Calculated properties

Within rev-vdW-DF2, 4L-WS2 in the AbA/CaC/BcB/CbC configuration (stacking listed bottom to top, anions in uppercase) (remark: not checked against measurements) is found to have a lattice constant a (taken from the isolated layer and kept fixed) of 3.170 Å, an interlayer binding energy per unit area per interface of 22.61 meV/Å^2, an electrostatic potential difference (vacuum above minus vacuum below) of 122.2 mV and a 2D sheet polarization normal to the plane (positive toward the top) of 1.082 pC/m. a 5-layer stack of WSe2 in AbA BaB CbC BaB AbA stacking (stacking listed bottom to top, anions in uppercase) was studied in r2SCAN+rVV10, where its lattice constant a (taken from the isolated layer and kept fixed) equals 3.303 Å. Within r2SCAN+rVV10, 5-layer MoS2 with AbA CaC AcA CaC AbA stacking (stacking listed bottom to top, anions in uppercase) is found to have a lattice constant a (taken from the isolated layer and kept fixed) of 3.171 Å. Within LDA, a stack of two identically oriented BN monolayers gliding from the Ab Bc to the Ab Ca arrangement (2 GPa out-of-plane compression, bottom-to-top site notation, anions capitalized) (remark: not checked against measurements) is found to have a lattice constant a (taken from the isolated layer and kept fixed) of 2.489 Å, a change in the electrostatic potential step (top vacuum minus bottom vacuum) of -441.2 mV, a switchable 2D polarisation (half the magnitude of the change in vertical dipole per unit area) of 1.953 pC/m, an interlayer sliding barrier of 7.58 meV per unit cell, a sliding energy barrier per unit area of 1.412 meV/Å^2 and a maximum interlayer shear stress of 489 MPa. Within LDA, a stack of MoSe2, WSe2 and WSe2 (bottom to top) in AbA BcB CaC stacking (stacking listed bottom to top, anions in uppercase, layers strained to a common in-plane lattice constant) (remark: not checked against measurements) is found to have a lattice constant a of 3.250 Å, an electrostatic potential difference (vacuum above minus vacuum below) of -87.9 mV and a 2D sheet polarization normal to the plane (positive toward the top) of -0.778 pC/m. Within rev-vdW-DF2, 2L-SnS2 (antiparallel, AbC AcB → AbC BaC sliding) (8 GPa out-of-plane compression, bottom-to-top site notation, anions capitalized) (remark: not checked against measurements) is found to have a lattice constant a (taken from the isolated layer and kept fixed) of 3.676 Å, a change in the electrostatic potential step (top vacuum minus bottom vacuum) of -195.5 mV, a switchable 2D polarisation (half the magnitude of the change in vertical dipole per unit area) of 0.866 pC/m, a 2D elastic stiffness c11 (single layer) of 72.2 N/m and a 2D elastic stiffness c12 (single layer) of 17.1 N/m. an antiparallel bilayer of HfSe2 on GaSe sliding from AbbA BaC to AbbA CbA stacking (stacking listed bottom to top, anions in uppercase, layers strained to a common in-plane lattice constant) was studied in r2SCAN+rVV10 (remark: not checked against measurements), where its lattice constant a equals 3.750 Å, its biaxial strain in the GaSe layer equals -0.03 %, its biaxial strain in the HfSe2 layer equals 0.04 %, its change in the electrostatic potential step (top vacuum minus bottom vacuum) equals -36.3 mV, its switchable 2D polarisation (half the magnitude of the change in vertical dipole per unit area) equals 0.161 pC/m and its interlayer binding energy (in AbbA CbA stacking) equals 16.29 meV/Å². a bilayer of α-In2Se3-type Ga2Se3 (fourfold side up) on α-In2Se3-type Ga2Se3 (fourfold side down) sliding from AbBcA BaCcB to AbBcA CbAaC stacking (stacking listed bottom to top, anions in uppercase) was studied in r2SCAN+rVV10 (remark: not checked against measurements), where its lattice constant a (taken from the isolated layer and kept fixed) equals 3.776 Å, its magnitude of the electrostatic potential step across a lone α-In2Se3-type Ga2Se3 layer on this lattice equals 1.285 V, its change in the electrostatic potential step (top vacuum minus bottom vacuum) equals -75.5 mV, its switchable 2D polarisation (half the magnitude of the change in vertical dipole per unit area) equals 0.334 pC/m, its interlayer E_bind equals 16.75 meV/Å^2 and its 2D elastic stiffness c11 (single layer) equals 100.3 N/m. Within LDA, an antiparallel bilayer of MoSi2N4 sliding from AbBcBbA BaAcAaB to AbBcBbA CbBaBbC stacking (stacking listed bottom to top, anions in uppercase) (remark: not checked against measurements) is found to have a lattice constant a (taken from the isolated layer and kept fixed) of 2.878 Å, a sliding barrier (out of AbBcBbA BaAcAaB stacking) of 39.06 meV per unit cell, a sliding barrier per area (out of AbBcBbA BaAcAaB stacking) of 5.443 meV/Å², a sliding barrier (out of AbBcBbA CbBaBbC stacking) of 0.20 meV per unit cell and a peak interlayer shear stress (out of AbBcBbA BaAcAaB stacking) of 1139 MPa. 2L-ZrSe2 (antiparallel, AbC AcB → AbC BaC sliding) (under +2% biaxial strain, stacking listed bottom to top, anions in uppercase) was studied in r2SCAN+rVV10 (remark: not checked against measurements), where its lattice const. (fixed to the 1L value at this strain) equals 3.867 Å, its change in the electrostatic potential step (top vacuum minus bottom vacuum) equals -96.3 mV, its switchable 2D polarisation (half the magnitude of the change in vertical dipole per unit area) equals 0.426 pC/m, its interlayer E_bind equals 15.74 meV/Å^2, its interlayer sliding barrier equals 13.54 meV per unit cell and its sliding energy barrier per unit area equals 1.046 meV/Å^2. Within r2SCAN+rVV10, a bilayer of MoSSe (Se-Mo-S from the bottom) on MoSSe (S-Mo-Se from the bottom) sliding from AbA BcB to AbA CaC stacking (stacking listed bottom to top, anions in uppercase) (remark: not checked against measurements) is found to have a lattice constant a (taken from the isolated layer and kept fixed) of 3.236 Å, a magnitude of the electrostatic potential step across a lone MoSSe layer on this lattice of 0.741 V, a change in the electrostatic potential step (top vacuum minus bottom vacuum) of 72.1 mV, a switchable 2D polarisation (half the magnitude of the change in vertical dipole per unit area) of 0.319 pC/m, an interlayer E_bind of 21.08 meV/Å^2 and an interlayer sliding barrier of 13.22 meV per unit cell. Within optB86b-vdW, a stack of α-In2Se3 (fourfold side down), α-In2Se3 (fourfold side down) and α-In2Se3 (fourfold side up) (bottom to top) in AbBcA CbBaC AcBbA stacking (stacking listed bottom to top, anions in uppercase) (remark: not checked against measurements) is found to have a lattice constant a (taken from the isolated layer and kept fixed) of 4.047 Å. Within LDA, a bilayer of H-WSTe (Te-W-S from the bottom) on MoSe2 sliding from AbA BcB to AbA CaC stacking (stacking listed bottom to top, anions in uppercase, layers strained to a common in-plane lattice constant) (remark: not checked against measurements) is found to have a lattice constant a of 3.272 Å, a change in the electrostatic potential step (top vacuum minus bottom vacuum) of 98.7 mV, a switchable 2D polarisation (half the magnitude of the change in vertical dipole per unit area) of 0.437 pC/m, a barrier to interlayer sliding (initial stacking AbA CaC) of 25.27 meV per unit cell, an energy barrier per unit area for sliding out of AbA CaC stacking of 2.726 meV/Å^2 and a sliding barrier (out of AbA BcB stacking) of 12.73 meV per unit cell. a van der Waals stack of 6 MoSe2 monolayers arranged as AbA/BcB/AbA/BcB/AbA/BcB (stacking listed bottom to top, anions in uppercase) was studied in optB86b-vdW (remark: not checked against measurements), where its lattice constant a (taken from the isolated layer and kept fixed) equals 3.291 Å, its interlayer binding energy per unit area per interface equals 24.97 meV/Å^2, its electrostatic potential difference (vacuum above minus vacuum below) equals -52.5 mV and its 2D sheet polarization normal to the plane (positive toward the top) equals -0.465 pC/m. a bilayer of PtSSe (S-Pt-Se from the bottom) on H-MoTe2 sliding from AbA BcA to AbA CaB stacking (sites lettered from the bottom, anions in capitals, strained to a common lattice) was studied in optB86b-vdW (remark: not checked against measurements), where its lattice constant a equals 3.569 Å, its change in the electrostatic potential step (top vacuum minus bottom vacuum) equals 186.4 mV and its switchable 2D polarisation (half the magnitude of the change in vertical dipole per unit area) equals 0.825 pC/m. a bilayer of α-In2Se3-type Ga2S3 (fourfold side up) on α-In2Se3-type Ga2S3 (fourfold side down) sliding from AbBcA BcAaB to AbBcA CaBbC stacking (stacking listed bottom to top, anions in uppercase) was studied in LDA (remark: not checked against measurements), where its lattice constant a (taken from the isolated layer and kept fixed) equals 3.554 Å and its peak interlayer shear stress (out of AbBcA BcAaB stacking) equals 415 MPa. Within LDA, a bilayer of α-In2Se3-type In2S3 (fourfold side down) on α-In2Se3-type In2S3 (fourfold side up) sliding from AcBbA BcCaB to AcBbA CaAbC stacking (stacking listed bottom to top, anions in uppercase) (remark: not checked against measurements; a layer's own planes slip at some shifts, so it may keep its form only by symmetry) is found to have a lattice constant a (taken from the isolated layer and kept fixed) of 3.824 Å, a change in the electrostatic potential step (top vacuum minus bottom vacuum) of -18.4 mV, a switchable 2D polarisation (half the magnitude of the change in vertical dipole per unit area) of 0.082 pC/m and a maximum interlayer shear stress of 371 MPa. Within optB86b-vdW, an antiparallel bilayer of CdBr2 on InSe sliding from AbbA BaC to AbbA CbA stacking (stacking listed bottom to top, anions in uppercase, layers strained to a common in-plane lattice constant) (remark: not checked against measurements) is found to have a lattice constant a of 4.002 Å, a change in the electrostatic potential step (top vacuum minus bottom vacuum) of 15.0 mV and a switchable 2D polarisation (half the magnitude of the change in vertical dipole per unit area) of 0.066 pC/m. a WS2/MoS2/WS2 trilayer with AbA BcB CaC stacking (bottom to top) (stacking listed bottom to top, anions in uppercase, layers strained to a common in-plane lattice constant) was studied in rev-vdW-DF2 (remark: not checked against measurements), where its lattice constant a equals 3.168 Å, its interlayer binding energy per unit area per interface equals 22.58 meV/Å^2, its electrostatic potential difference (vacuum above minus vacuum below) equals -124.5 mV and its 2D sheet polarization normal to the plane (positive toward the top) equals -1.102 pC/m. Within r2SCAN+rVV10, a parallel H-MoTe2 homobilayer along the lateral displacement pathway from AbA BcB to AbA CaC (under +1% biaxial strain, stacking listed bottom to top, anions in uppercase) (remark: not checked against measurements) is found to have a lattice const. (fixed to the 1L value at this strain) of 3.572 Å, a change in the electrostatic potential step (top vacuum minus bottom vacuum) of 114.4 mV, a switchable 2D polarisation (half the magnitude of the change in vertical dipole per unit area) of 0.506 pC/m, an interlayer E_bind of 20.87 meV/Å^2, an interlayer sliding barrier of 19.44 meV per unit cell and a sliding energy barrier per unit area of 1.760 meV/Å^2. Within LDA, a bilayer of WSSe (S-W-Se from the bottom) on WSSe (Se-W-S from the bottom) sliding from AbA BaB to AbA CbC stacking (sites lettered from the bottom, anions in capitals) (remark: not checked against measurements) is found to have a lattice constant a (taken from the isolated layer and kept fixed) of 3.191 Å, a barrier to interlayer sliding (initial stacking AbA BaB) of 26.47 meV per unit cell, an energy barrier per unit area for sliding out of AbA BaB stacking of 3.002 meV/Å^2, an E_barrier (sliding from AbA CbC) of 6.15 meV per unit cell and a maximum interlayer shear stress τ_max (from AbA BaB stacking) of 654 MPa. a bilayer of MoSSe (S-Mo-Se from the bottom) on WSe2 sliding from AbA BaB to AbA CbC stacking (stacking listed bottom to top, anions in uppercase, layers strained to a common in-plane lattice constant) was studied in r2SCAN+rVV10 (remark: not checked against measurements), where its lattice constant a equals 3.269 Å, its biaxial strain in the WSe2 layer equals -1.04 %, its biaxial strain of the MoSSe (S-Mo-Se from the bottom) layer equals 1.03 %, its magnitude of the electrostatic potential step across a lone MoSSe layer on this lattice equals 0.732 V, its change in the electrostatic potential step (top vacuum minus bottom vacuum) equals -15.3 mV and its switchable 2D polarisation (half the magnitude of the change in vertical dipole per unit area) equals 0.068 pC/m.